First-principles data

| Compound | Symmetry | Case | Method | Result | observed |
|---|---|---|---|---|---|
| orthorhombic ClI2Mo | Cmcm | - | r²SCAN+rVV10 | ρ 4.89 g/cc; E_compound − E_competing phases 9 meV atom⁻¹; atomization energy per atom 3.22 eV per atom | - |
| orthorhombic Cs2Mn3Te4 | Ibam | - | r2SCAN | ρ 4.82 g/cc; E_compound − E_competing phases -81 meV atom⁻¹; atomization energy per atom 3.21 eV per atom | - |
| monoclinic BCa2IN2 | C2/m | - | r2SCAN | atomic volume 22.1 A^3/atom | - |
| rhombohedral AlC4NSi4 | R3m | - | DD-r²SCANH | DD-r2SCANH minimum direct gap minus fundamental gap 1.42 eV | - |
| monoclinic Li2O2Zn | Pc | - | r2SCAN | total magnetic moment per atom 0.00 Bohr magnetons per atom | - |
| orthorhombic O4ScTa | Pnc2 | treated as non-magnetic | r2SCAN | atomic volume 11.6 A^3/atom | - |
| trigonal F4NaY | P3 | - | PBE | ρ 4.14 g/cc; E_compound − E_competing phases -33 meV atom⁻¹; atomization energy per atom 5.33 eV per atom | F4NaY (β, fluorite structure, Fm-3m): density 3.87 g/cm³ (298 K) |
| CuTiF4 | P21/c | - | a test of r²SCAN+rVV10's magnetic order (no splitting calculated) | mean altermagnetic spin-splitting energy calculated with the HSE06 hybrid functional 0.000 eV | - |